formula & symmetry & system & theory & calculated energy gap [eV] \\
\hline
Ta$_{3}$NbMo$_{2}$ & P4/mmm & - & HISS & 0.00 \\
tetragonal RbK3S2 & No. 115 & - & DD-RSH-CAM & 4.36 \\
HfTi$_{2}$V$_{6}$Mn$_{3}$ & Immm & -3.6% biaxial strain in the (001) plane & HISS & 0.00 \\
RbTaF$_{3}$ & Pm$\bar{3}$m & -2.25% biaxial strain in the (001) plane & r2SCAN+SOC & 0.00 \\